{"compound": "B2 rhodium aluminide(110) slab", "space_group": "Pm3̄m", "system": "4.2 Å thick film", "method": "optB86b-vdW", "calculated VBM–CBM gap [eV]": 0.00}
{"compound": "CrF₂ (chromium(II) fluoride)", "space_group": "P2₁/c", "system": "(010)-oriented surface, 11.6 Å thick film", "method": "DFT (PBE)", "magnetization M [μB per atom]": 1.33}
{"compound": "CdHgSTe", "space_group": "R3m", "system": "(11-20) surface, 8.9 Å film", "method": "DFT (PBE)", "CBM depth below vacuum [eV]": 4.44}
{"compound": "ScAgCdAl", "space_group": "F4̄3m", "method": "DFT (PBEsol)", "cell volume per atom [A^3/atom]": 18.3}
{"compound": "TiAl₃ (titanium trialuminide)", "space_group": "Cmmm", "method": "DFT (PBEsol)", "N(E) within ~0.4 eV of EF [states/eV per atom]": 0.575}
{"compound": "Pt4GeSi3", "space_group": "Pm", "system": "Ag substituting for Pt (site 3 of 4), 1 in 16", "method": "DFT (PBE)", "remark": "doubtful: it includes the strain energy of another functional's geometry", "energy of substitution [eV]": 1.90}
{"compound": "VPBr", "space_group": "P3m1", "method": "DFT-LDA", "N(E) within ~0.2 eV of EF [states/eV per atom]": 0.795, "Fermi-surface average of vF [10⁵ m/s]": 1.611, "near-EF spin polarization [%]": 70.24, "largest atomic spin magnetic moment [μ_B]": 0.872}
{"compound": "KFeSe₂", "space_group": "C2", "system": "point defect Va_{K} (q = 0), supercell size: 32 atoms, reference: pure elements", "method": "SevenNet-l3i5 (machine-learned potential)", "formation enthalpy [eV]": 2.19}
{"compound": "GeBi₂Te₄", "space_group": "R3̄m", "system": "isolated sheet, 2 layers thick", "method": "rev-vdW-DF2", "cleaving energy [J/m2]": 0.33}
{"compound": "Mg₂ZnO₃(101̄0) slab", "space_group": "P3̄m1", "system": "5.2 Å thick film", "method": "HSE06 hybrid DFT", "CBM depth below vacuum [eV]": 3.89}
{"compound": "LiBGeO4", "space_group": "I-4", "system": "(100) surface, 11.3 Å film", "method": "HSE06 hybrid DFT", "CBM depth below vacuum [eV]": 3.11}
{"compound": "Zr₂AlC MAX phase(112̄0) slab", "system": "8.2 Å thick film", "method": "DFT (PBE)", "remark": "doubtful: it includes the strain energy of another functional's geometry", "specific surface energy [J/m2]": 2.09}
{"compound": "PbSi₂Ge₃(010) slab", "space_group": "Imm2", "system": "6.1 Å thick film", "method": "DFT (PBEsol)", "electron work function [eV]": 4.75}
{"compound": "Sr₂MgH₆(101̄0) slab", "space_group": "P3̄m1", "system": "4.7 Å thick film", "method": "DFT (PBE)", "CBM depth below vacuum [eV]": 1.27}
{"compound": "MoPt₂(001) slab", "space_group": "Immm", "system": "8.3 Å thick film", "method": "DFT (PBEsol)", "N(E) within ~0.2 eV of EF [states/eV per atom]": 0.894}
{"compound": "CoGa₃(100) slab", "space_group": "P4₂/mnm", "system": "12.5 Å thick film", "method": "DFT-LDA", "remark": "doubtful: it includes the strain energy of another functional's geometry", "specific surface energy [J/m2]": 1.92}